DFT results

| compound | system | method | remark | smallest-magnitude principal value of the ⁸⁹Y hyperfine tensor [MHz] | intermediate-magnitude principal component of A(⁸⁹Y) [MHz] | ⁸⁹Y principal hyperfine coupling constant (largest in magnitude) [MHz] |
|---|---|---|---|---|---|---|
| cubic yttrium sesquioxide | nearest-neighbor v$_{\mathrm{Y}}$–N$_{\mathrm{O}}$ pair, charge +1, spin 1/2, on the Y site with 6 O at a mean 2.28 Å, about C1 symmetry, nucleus: Y with 6 O at 2.22 to 2.43 Å, 3.62 Å from the atom with the most spin | hybrid DFT (HSE06) | the isotropic part lacks core polarization | 1.11 | 1.31 | 1.36 |